- W segregated at the Σ7 (21-30)[0001] symmetric tilt grain boundary in hcp Ru, Ru-site substitution, d = 2.7 Å from the GB plane, GB area per solute 0.61 nm²: r²SCAN (remark: this method missed its lab check) ΔE_seg (bulk Ru substitutional reference, negative = exothermic segregation) -0.23 eV